Calculated properties

r2SCAN meta-GGA gives monoclinic TaW15B16 (010) [C2] a surface energy of 2.64 J/m2.
r2SCAN meta-GGA predicts that tetragonal Ba2GdMoO6 (02-1) [I4/m] has a surface energy of 0.99 J/m2.
r²SCAN+rVV10 gives the (001) surface of Ga2Te5 [C2/m] a surface energy of 0.15 J/m2.
r2SCAN meta-GGA predicts that monoclinic Lu7Bi8AlO32 (011) [C2] (remark: may be polar) has a surface energy of 0.98 J/m2.
r2SCAN meta-GGA gives tetragonal YPdAg2 (110) [I4/mmm] a surface energy of 1.28 J/m2.
r2SCAN meta-GGA predicts that the (001) surface of KAsO3 [P212121] has a surface energy of 0.15 J/m2.
r2SCAN meta-GGA gives tetragonal TaIr2Zn (114) [I4/mmm] a surface energy of 2.63 J/m2.
r²SCAN+rVV10 predicts that orthorhombic Lu3GeSe2 (001) [Immm] has a surface energy of 1.07 J/m2.